Calculated properties

Within r²SCAN, ordered ZnS0.75Te0.25 (space group #115) (remark: without LO-TO splitting) is found to have a highest optical phonon frequency at Γ of 315 cm⁻¹.
In2Al2PAs3 (space group #160) (+2.25% shear deformation between [1-100] and [11-20]) was studied in HSE (remark: without LO-TO splitting), where its highest optical phonon frequency at Γ equals 375 cm⁻¹.
Within r²SCAN, MgCd3SeTe3 (space group #25) (-1% [010] uniaxial strain) is found to have a strain energy per atom of 0.427 meV/atom and a uniaxial stress (tension positive) of -0.419 GPa.
Sr2HgAs2 (space group #36) was studied in r²SCAN, where its directionally averaged hole effective mass (harmonic mean) equals 0.209 m_0 and its maximum phonon frequency at Γ (simulation cell) equals 171.1 cm⁻¹.